tetragonal Cs$_{2}$AuBr (P4/mmm, No. 123) was studied in SevenNet-l3i5 (machine-learned potential), where its formation energy equals -1.08 eV per atom.

orthorhombic SnSe (Fmm2, No. 42) (under 3 GPa pressure) was studied in HSE06, where its density of states within about 0.2 eV of the Fermi level equals 0.065 states/eV per atom.

Within HSE06, rhombohedral PdAlO$_{2}$ (R$\bar{3}$m, No. 166) is found to have a lowest optical phonon at the zone centre (negative if imaginary) of 184.8 cm⁻¹.

tetragonal In$_{3}$AuP$_{4}$ (I$\bar{4}$2m, No. 121) was studied in PET-OMAD-S (machine-learned potential) (remark: doubtful: the cell is unstable against strain in DFT), where its shear modulus (Hill average) equals 11.41 GPa, its Young's modulus (Hill average) equals 32.46 GPa, its elastic constant C11 equals 76.85 GPa, its elastic constant C12 equals 68.01 GPa, its elastic constant C13 equals 64.95 GPa and its elastic constant C33 equals 81.97 GPa.

rhombohedral NbB$_{2}$ (R$\bar{3}$m, No. 166) was studied in r2SCAN (remark: without LO-TO splitting), where its highest zone-center phonon equals 669 cm⁻¹.

Within PBEsol, Sc2ZnGeN4 (I-4) (+1.6% biaxial strain in the (110) plane) is found to have an energy relative to the unstrained cell of 4.614 meV/atom and a mean in-plane stress, positive in tension of 3.689 GPa.

tetragonal MoRuCu (I4mm, No. 107) was studied in HSE06, where its computed band gap equals 0.00 eV.

Within PBEsol, trigonal SrMgAu$_{2}$Si$_{2}$ (P$\bar{3}$m1, No. 164) is found to have an elastic constant C33 of 87.64 GPa, an elastic constant C44 of 33.83 GPa, a Poisson's ratio (Hill average) of 0.283, a longitudinal speed of sound in a polycrystal of 4.145 km/s, a transverse speed of sound in a polycrystal of 2.280 km/s and an elastic Debye temperature of 279.6 K.

AgNbWAl9 (Fmm2) was studied in PBEsol, where its density equals 5.549 g/cm³, its mean distance to the nearest neighbour equals 2.707 Å, its lattice constant a equals 5.493 Å, its lattice constant b equals 8.322 Å, its lattice constant c equals 16.43 Å and its mean distance from the Ag site to its 12 nearest neighbours equals 2.820 Å.

Ti3Ir2NiAl3 (P-62m) was studied in HSE06 (remark: doubtful: it includes the strain energy of another functional's geometry), where its formation energy equals -0.93 eV per atom.

tetragonal TiCu$_{4}$Al$_{3}$ (I4/mmm, No. 139) was studied in MACE-MPA-0 (machine-learned potential), where its lowest optical phonon at the zone centre (negative if imaginary) equals 107.2 cm⁻¹.

Within r²SCAN+rVV10, tetragonal TiZr$_{2}$Si$_{2}$ (P4/mbm, No. 127) is found to have a formation energy of -0.91 eV per atom.

Within MACE-MPA-0 (machine-learned potential), rhombohedral Sr$_{2}$AgCu (R3m, No. 160) (remark: without LO-TO splitting) is found to have a highest zone-center phonon of 151 cm⁻¹.

tetragonal ZrPd$_{2}$Au (I4/mmm, No. 139) was studied in HISS, where its computed band gap equals 0.00 eV.

tetragonal Pt$_{3}$Ni$_{2}$Au (P4/mmm, No. 123) was studied in HISS (remark: doubtful; without LO-TO splitting), where its highest zone-center phonon equals 252 cm⁻¹.

Within r2SCAN, trigonal SrFe$_{2}$O$_{6}$ (P$\bar{3}$1m, No. 162) (remark: not the ground state; doubtful) is found to have a formation energy of -1.76 eV per atom.